{"formula": "PbTe", "sg": "Cmcm", "case": "Cl substituting for Te, 1 in 16", "xc": "PBEsol", "substitutional energy [eV]": -0.53}
{"formula": "HfWSi", "sg": "Pnma, no. 62", "case": "Al_{W}, 1 out of 8", "xc": "r²SCAN", "substitutional energy [eV]": 0.55}
{"formula": "HfZrSe₂Te₂", "sg": "P3m1, no. 156", "case": "Sc_{Zr} (site 1 of 2), 1 out of 6", "xc": "r2SCAN+D3(BJ)-ATM+SOC", "remark": "doubtful: it includes the strain energy of another functional's geometry", "substitutional energy [eV]": -0.30}
{"formula": "Hf₂Sb", "sg": "I4/mmm, no. 139", "case": "Si_{Sb}, 1 out of 16", "xc": "r²SCAN", "substitutional energy [eV]": 0.29}
{"formula": "Zn₂Si₂PAs₃", "sg": "C2, no. 5", "case": "Ge_{P}, 1 out of 4", "xc": "PBEsol", "substitutional energy [eV]": 1.42}
{"formula": "InAl5As3Sb3", "sg": "P3m1", "case": "Si substituting for Sb (site 3 of 3), 1 in 9", "xc": "r2SCAN+rVV10", "remark": "doubtful: it includes the strain energy of another functional's geometry", "substitutional energy [eV]": 0.83}
{"formula": "SrRh₆GeAs₃", "sg": "P6̄m2, no. 187", "case": "Sn_{As}, 1 out of 9", "xc": "PET-MAD-S 1.6 (machine-learned potential)", "substitutional energy [eV]": 0.57}
{"formula": "hexagonal WSi₂", "sg": "P6₂22, no. 180", "case": "Mo_{Si}, 1 out of 18", "xc": "r²SCAN", "substitutional energy [eV]": 2.48}
{"formula": "A-type Y₂O₃", "case": "Nb_{Y}, 1 out of 18", "xc": "HSE06", "remark": "doubtful: it includes the strain energy of another functional's geometry", "substitutional energy [eV]": 4.50}
{"formula": "Ag₃Cu₂Al₅", "sg": "Cm, no. 8", "case": "Ga_{Al} (next to 1 Ag, 6 Al and 5 Cu), 1 out of 15", "xc": "SCAN+rVV10", "remark": "doubtful: it includes the strain energy of another functional's geometry", "substitutional energy [eV]": 0.21}
{"formula": "LuH₂O₂Cl", "sg": "Pnma, no. 62", "case": "Br_{Cl}, 1 out of 8", "xc": "PBEsol+D3(BJ)", "remark": "doubtful: it includes the strain energy of another functional's geometry", "substitutional energy [eV]": 0.49}
{"formula": "MgPtAgGa", "sg": "F4̄3m, no. 216", "case": "Cd_{Mg}, 1 out of 8", "xc": "r²SCAN", "substitutional energy [eV]": 0.99}
{"formula": "Ca2TiRh4As3", "sg": "P-4m2", "case": "Sb substituting for As (4-fold site), 1 in 9", "xc": "HSE06", "substitutional energy [eV]": 0.36}
{"formula": "Cu2ZnSnS4", "sg": "I-4", "case": "C substituting for S, 1 in 16", "xc": "PET-OMat-S (machine-learned potential)", "substitutional energy [eV]": 3.97}
{"formula": "NbWMo₂Te₈", "sg": "Pm, no. 6", "case": "Se_{Te} (site 7 of 8), 1 out of 32", "xc": "rVV10", "substitutional energy [eV]": -0.37}
{"formula": "WMoS₂Te₂", "case": "Cl_{S} (next to 1 Mo and 2 W) in a sheet, 1 out of 12", "xc": "PBEsol", "remark": "doubtful", "substitutional energy [eV]": 1.09}
{"formula": "ZrAu₃Al₂", "sg": "P6₃/mmc, no. 194", "case": "Pd_{Au} (11-fold site), 1 out of 18", "xc": "PBEsol", "substitutional energy [eV]": -0.68}
{"formula": "Sc6Ga2N", "sg": "Fm-3m", "case": "Hg substituting for Ga, 1 in 8", "xc": "PET-MAD-S 1.6 (machine-learned potential)", "substitutional energy [eV]": 0.31}
{"formula": "Sn2Si3C2Ge3", "sg": "C2", "case": "Fe substituting for Sn, 1 in 6", "xc": "r²SCAN", "substitutional energy [eV]": 0.61}
{"formula": "Sr₂CoAuN", "sg": "P4/mmm, no. 123", "case": "Ag_{Au}, 1 out of 6", "xc": "r²SCAN", "substitutional energy [eV]": 1.09}
{"formula": "RhPt₂", "sg": "I4/mmm, no. 139", "case": "Ni_{Rh}, 1 out of 9", "xc": "PBEsol", "substitutional energy [eV]": -0.13}
{"formula": "Cu₇GaSi₂", "sg": "I4/mmm, no. 139", "case": "Al_{Ga}, 1 out of 5", "xc": "PBEsol", "substitutional energy [eV]": -0.22}
{"formula": "Sr₂Pt₄GaAl₃", "sg": "C222, no. 21", "case": "K_{Sr}, 1 out of 6", "xc": "SevenNet-l3i5 (machine-learned potential)", "remark": "doubtful: it relaxed to a cell whose proportions differ from the given one's by over 8%", "substitutional energy [eV]": 1.65}
{"formula": "CsCl-type FeAl", "case": "Sn_{Fe}, 1 out of 16", "xc": "MACE-MPA-0 (machine-learned potential)", "substitutional energy [eV]": 2.23}
{"formula": "NiCuGa₄", "sg": "Fmmm, no. 69", "case": "Au_{Ni}, 1 out of 4", "xc": "r²SCAN", "substitutional energy [eV]": 0.71}
{"formula": "In4NPAs2", "sg": "Pmm2", "case": "Sb substituting for P, 1 in 4", "xc": "MS-PBEl", "remark": "doubtful: it includes the strain energy of another functional's geometry", "substitutional energy [eV]": 0.35}
{"formula": "cryolite (Na₃AlF₆)", "case": "Ge_{Al}, 1 out of 4", "xc": "WC", "remark": "doubtful: it includes the strain energy of another functional's geometry", "substitutional energy [eV]": 6.46}
{"formula": "VCr4Al", "sg": "F-43m", "case": "Fe substituting for Cr, 1 in 16", "xc": "vdW-DF-cx", "remark": "doubtful: it includes the strain energy of another functional's geometry", "substitutional energy [eV]": -0.27}
{"formula": "W₃SnS₄Se₄", "sg": "Pm, no. 6", "case": "Cl_{S} (site 1 of 4), 1 out of 8", "xc": "PET-OMAD-S (machine-learned potential)", "remark": "doubtful: it includes the strain energy of another functional's geometry", "substitutional energy [eV]": 1.00}
{"formula": "RuIrNi₂Al₄", "sg": "R3̄m, no. 166", "case": "Pt_{Ir}, 1 out of 4", "xc": "optB88-vdW", "remark": "doubtful: it includes the strain energy of another functional's geometry", "substitutional energy [eV]": -0.03}
{"formula": "ZrMo₃S₅Te₃", "sg": "P3m1, no. 156", "case": "P_{S} (site 4 of 5), 1 out of 20", "xc": "rVV10", "substitutional energy [eV]": 1.84}
{"formula": "Rb₂SrCaAs₂", "sg": "P4̄m2, no. 115", "case": "Si_{As}, 1 out of 8", "xc": "r²SCAN", "substitutional energy [eV]": 2.97}